DFT results

Calculations on a Zn substitutional on Ga (Zn_Ga) (site 1 of 2) in trigonal InGaAlP3 (P3m1) (substituted fraction x = 1/6) with r²SCAN+rVV10 (remark: doubtful: it includes the strain energy of another functional's geometry) yield a substitutional energy of 1.06 eV.
Calculations on the (11-20) surface of TaSiC2 (R3m) (9.6 Å film) with PBEsol yield a near-Fermi-level density of states (DOS, window half-width ≈ 0.2 eV) of 0.247 states/eV per atom.